DFT results

| crystal | symmetry | system | method | remark | result |
|---|---|---|---|---|---|
| amorphous In-Ga oxide (In:Ga = 1:2) | - | In atom (bonded to 5 O; 3.02 Å from the defect) at interstitial H (charge -1; as H on metal; nearest metals In at 1.8 Å, In at 2.0 Å, Ga at 2.8 Å, In at 3.0 Å and In at 3.6 Å) | LAK on r2SCAN geometries | such values missed their lab check, which had only other elements; a learned potential made the glass; usually not the lowest form at this charge; includes a lasting rearrangement of the glass | nuclear quadrupole interaction constant C_Q(¹¹⁵In) 157 MHz |
| C2H6 adsorbed at the bare (110) facet of InP | - | coverage 0.68 per nm², intact | r2SCAN+rVV10 | this method missed its lab check | adsorption energy (negative if bound) -0.31 eV |
| gaseous AsH2(NEt2) | - | name: (diethylamino)arsine | ωB97X-D3(BJ) | - | q_Hirshfeld(As) 0.15 e; minimum Hirshfeld atomic charge among terminal H atoms on the central As -0.04 e; highest Hirshfeld charge on a terminal H atom bonded to the central As -0.02 e; diethylamido (NEt2) Hirshfeld group charge -0.10 e |
| bare Cu(111) | - | Cl atom (bonded to 3 Cu of the surface) of reacted Si(nPr)Cl3 (split into C3H7Cl2Si (on Cu) and Cl (on Cu)), coverage 1.14 per nm² | PBEsol ΔSCF on r2SCAN+rVV10 geometries | not checked against measurements; other products may be lower | core-level Cl 2p3/2 binding-energy shift (relative to Cl bonded to Si in gaseous Si(nPr)Cl3, after adding the adsorbate-free surface's work function) -2.82 eV |
| Pt(111) bearing 3.7 terrace Cl per nm² | - | etch step *PtCl3 + *Cl → PtCl4(g) (the Pt is an adatom, and takes Cl from the terrace), 1.07 nm² cell | RPBE//r2SCAN+rVV10 | not checked against measurements; its electronic state is in doubt; the open-shell product is less sure | energy of reaction with the products at infinite separation 2.19 eV; E_des of the gaseous product 1.89 eV; desorption energy of the gaseous product from its lowest adsorbed form found 1.98 eV |
| amorphous Si3N4 with 4.3 NH2 and 4.3 NH per nm² | - | reaction N-H* + Ta(NtBu)(NMe2)3 → N-Ta(NHtBu)(NMe2)3* (Ta(NtBu)(NMe2)3 = (tert-butylimido)tris(dimethylamido)tantalum), 1.16 nm² cell | rev-vdW-DF2//r2SCAN+rVV10 | r2SCAN+rVV10 missed its lab check on barriers; crowded by its periodic images; its edge-sharing tetrahedra may be unusually reactive; one patch of a glass that a learned potential made; the slab has a lower form | activation barrier from the adsorbed state 0.69 eV |
| Al at the Σ11 (113)[1-10] symmetric tilt grain boundary in fcc Ir | - | one solute atom per 0.86 nm² | r2SCAN | this method missed its lab check | ΔE_seg for the most stable segregation site, bulk Ir substitutional reference (negative = attractive) -0.21 eV |
| alpha-quartz SiO2 | - | O self-interstitial neighboring the O self-interstitial, charge +1, spin 1/2, about C2 symmetry, nucleus: O with 2 Si at 1.64 Å, 2.08 Å from the atom with the most spin, mean of 2 alike | HSE06 | - | smallest-magnitude principal value of the ¹⁷O hyperfine tensor -0.46 MHz; intermediate-magnitude principal value of the ¹⁷O hyperfine tensor -1.60 MHz; ¹⁷O A-tensor eigenvalue of largest magnitude 8.43 MHz; core contribution to the ¹⁷O Fermi contact term -2.83 MHz |
| a-GaZnO (Ga:Zn = 5:1) | - | O atom (of a hydroxyl; neighbours Ga at 1.86 Å (which has 4 O), Ga at 1.90 Å (5 O); H at 0.983 Å; 0.98 Å from the defect) at interstitial H (charge +1; as a hydroxyl; nearest metals Ga at 2.4 Å, Ga at 2.6 Å, Ga at 2.6 Å, Ga at 2.8 Å and Ga at 3.4 Å) | r2SCAN | such values missed their lab check; a learned potential made the glass; includes a lasting rearrangement of the glass | ¹⁷O C_Q 7.90 MHz; quadrupole asymmetry parameter η 0.49 |
| Si2ON2 | Cmc21 | As on O's site, in the growth that favours it most, with chemical potentials relative to the elements of 0 eV for As and -4.5 eV for O | r2SCAN with HSE06 band edges | not converged with the cell's size; not checked against measurements | E_f(q = +1, E_F = E_VBM) 1.41 eV; E_f(q = 0, E_F = E_VBM) 2.83 eV; E_f(q = -1, E_F = E_VBM) 6.08 eV; E_form (E_F at midgap) 2.78 eV |
| appearance of O⁺ from gaseous As(O)H2 under electron impact (co-products: AsH2 + 2 e⁻) | - | - | CCSD(T)//ωB97X-D3(BJ) | not checked against measurements | 0 K thermochemical threshold energy 16.78 eV |
| near-interface As dangling bond with two As-Ga back bonds in Al2O3/As-terminated GaAs(001) | - | 0.7 Å into the GaAs from interface 1, the upper As-terminated (001) face of GaAs against Al2O3 | HSE06 | one site in one model; this method missed its lab check | A_iso(75As) of the atom with the highest spin population, q = 0 178.9 MHz |
| gas-phase reaction W(NtBu)2(OH)2 → W(NtBu)2(OH) + OH | - | - | a collision-limit estimate on PBE0-D3(BJ) | not checked against measurements | log10 of the upper limit to the high-pressure-limit rate constant (s⁻¹) at 200 °C -31.8; log10 of the upper limit to the high-pressure-limit rate constant (s⁻¹) at 300 °C -22.9; log10 of the upper limit to the high-pressure-limit rate constant (s⁻¹) at 400 °C -16.7 |
| low-density amorphous structure of InGaZnO4 at 5.24 grams per cubic centimetre | - | O atom (neighbours In at 2.07 Å (which has 4 O), In at 2.16 Å (5 O), In at 2.18 Å (6 O); 3.63 Å from the defect) at an O vacancy holding two H (charge 0; as two H on metals; the missing O was bonded to 2 Ga and 2 Zn; nearest metals Ga at 1.8 Å, Zn at 2.1 Å, Ga at 2.7 Å, Zn at 2.7 Å and Zn at 3.6 Å) | HSE06 ΔSCF on r2SCAN geometries | not checked against measurements; a learned potential made the glass; includes a lasting rearrangement of the glass | core-electron binding energy shift ΔCEBE of O 1s from the O mean in the defect-free film -0.93 eV |
| CF3 on N-precovered Rh(111) (4.0 N/nm²) | - | 1.01 nm² cell | optB88-vdW//rev-vdW-DF2 | the same calculation in rev-vdW-DF2 missed its lab check on clean surfaces | E_f [HF(g)/CH4(g)/H2(g) reference] 2.08 eV; coverage-induced change in adsorption energy from the clean surface (positive if weaker) 0.12 eV |
| one Mn atom on a perfect, vacancy-free 1T-TiS2 ML sheet (freestanding) | - | - | r2SCAN+rVV10 | not checked against measurements | through-sheet diffusion barrier from where the atom lands 2.37 eV |
| gas-phase dissociative ionization e⁻ + MoO(Me-amd) → MoO⁺ + Me-amd + 2 e⁻ | - | Me-amd: N,N'-dimethylacetamidinato | PBE0-D3(BJ)//ωB97X-D3(BJ) | not checked against measurements; a ground state's spin is unsure | 0 K thermochemical threshold energy 12.12 eV |
| wurtzite-structure GaN containing 16.7 at.% zinc and 16.7 at.% titanium relative to total cations | - | (0001) film at 0% biaxial strain, one quasi-random Ga32Zn8Ti8N48 cell | r2SCAN+rVV10 | - | mean Z* of Ga normal to the c axis 2.75 e; mean Born effective charge of gallium parallel to the c axis 2.87 e; mean Z* of Zn normal to the c axis 1.92 e; mean Born effective charge of zinc parallel to the c axis 2.08 e; mean Z* of Ti normal to the c axis 3.58 e; mean Born effective charge of titanium parallel to the c axis 3.92 e |
| gas-phase dissociation tBuOH⁺ → (CH3)2COH⁺ + CH3 | - | parent molecule: tert-butanol | ωB97M-V//ωB97X-D3(BJ) | not checked against measurements | dissociation energy D_0 0.06 eV |
| cubic diamond (C) | - | As-vacancy complex, charge 0, spin 1/2, about C2h symmetry, nucleus: C with 4 C at 1.52 to 1.55 Å, 2.44 Å from the atom with the most spin, mean of 4 alike | DD-PBE0 on HSE06 geometries | - | A_iso(¹³C) 7.05 MHz; dipolar part of the ¹³C hyperfine interaction, (A∥ − A_iso)/2 2.18 MHz; Voronoi spin population of the atom 0.015 electrons |
| single Mn atom on freestanding 1H-TaS2 monolayer with an S divacancy formed by removing the top and bottom S atoms of one column | - | - | r2SCAN+rVV10 on rev-vdW-DF2 geometries | not checked against measurements; assumes that the spin changes freely; noisy, as this method makes the sheet falsely magnetic | through-sheet diffusion barrier from where the atom lands 2.40 eV |
| interstitially incorporated Cu in amorphous CaMgSi2O6 | - | charge -1, Fermi level at mid-gap, mean over cells' lowest sites | DD-PBE0 on r2SCAN geometries | not checked against measurements; a learned potential made the glass | dissolution energy with respect to a free Cu atom 1.03 eV |
| homolytic cleavage of the Ni–H bond in gaseous NiH | - | - | r2SCAN-D4//ωB97X-D3(BJ) | not checked against measurements; the double hybrid and the other functionals disagree; an electronic state is unsure | bond dissociation energy (BDE) at 0 K 2.80 eV |
| hexagonal AlN | P63mc | Al PKA, wurtzite structure, bonded to 4 N, 192-atom cell at 0 K, kicked along [0.78 0.11 -0.89 -1], 52° from pointing at a bonded neighbour, on a line that passes 1.0 Å from the Al atom 4.2 Å ahead, one trajectory after a recoil of 42.8 eV | r2SCAN molecular dynamics | - | residual Al vacancy count 1; residual N vacancy count 0.00; number of displaced atoms remaining (interstitial, off-site or antisite) 1; number of atoms that replaced another atom of the same element 0.00; final PKA displacement 4.4 Å |
| gas-phase dissociative electron attachment e⁻ + Ta(NMe2)5 → Ta(NMe2)4 + NMe2⁻ | - | - | ωB97M-V//ωB97X-D3(BJ) | not checked against measurements | 0 K thermochemical threshold energy 2.37 eV |
| wz-AlN containing Mg and Zr at overall cation-site fractions of 12.5% and 12.5%, with both dopants limited to every other (0001) cation layer | - | stress-free, Al36Mg6Zr6N48 cell | r2SCAN+rVV10 | - | average AIM (Bader) charge of Al 2.49 e; average AIM (Bader) charge of Mg 1.69 e; average AIM (Bader) charge of Zr 2.29 e; average AIM (Bader) charge of N -2.37 e |
| H2S adsorbed on GaAs(110) carrying a single OH on every top-layer Ga and a single H on every top-layer As | - | coverage 0.74 per nm², intact | ωB97M-V//r2SCAN+rVV10 | not checked against measurements; the surface is metastable, as it has a lower form; at best metastable, as a reacted form is lower in r2SCAN+rVV10 | adsorption energy (negative if bound) -0.37 eV |
| orthorhombic NiSi | Pnma | vacancy-assisted In migration, on Si's site, paired with a vacancy of Si, axes b < a < c, rich limits set by the pure elements or spontaneous vacancies, ignoring other compounds | RPBE on r2SCAN geometries | the same calculation in r2SCAN missed its lab check; an upper bound; diffusion in real samples may be far faster | activation energy of diffusion with equilibrium vacancies, Ni-rich 1.75 eV; activation energy of diffusion with equilibrium vacancies, Si-rich 2.68 eV |
| interstitial B at the Σ7 (321)[-111] symmetric tilt grain boundary in bcc W | - | one B atom per 0.38 nm² of boundary, pulled along its normal at 0 K with the lateral lattice held, 60-site bicrystal 5.5 Å across at its narrowest with boundaries 13 Å apart | RPBE | not checked against measurements; usually a few % past an instability | highest normal stress reached in ideal tensile deformation 33.8 GPa |
| amorphous InGaZnO_x (In/Ga/Zn molar ratio 2/1/3) | - | metal atom (of those within 4 Å) whose 1s level changes most at an O vacancy (charge +2) | HSE06 on r2SCAN geometries | such values missed their lab check; a learned potential made the glass; some sites include a lasting rearrangement of the glass | mean absolute ⁶⁷Zn quadrupolar coupling constant C_Q over 4 sites where that atom is Zn 35.8 MHz; minimum absolute nuclear quadrupole coupling constant C_Q of zinc-67 among 4 sites where that atom is zinc 17.6 MHz; largest absolute ⁶⁷Zn quadrupole coupling constant C_Q among 4 sites occupied by Zn 56.2 MHz; ⁶⁷Zn C_Q magnitude std. dev. (1σ, 4 Zn sites) 15.8 MHz |
| cubic Co | Fm-3m | - | r2SCAN on rescaled PBEsol geometries | - | bulk N(E_F) 0.623 states/(eV atom) |
| gas-phase dissociative electron attachment e⁻ + BMe2Et → BMeEt⁻ + CH3 | - | - | CCSD(T)//ωB97X-D3(BJ) | not checked against measurements | 0 K thermochemical threshold energy 4.13 eV |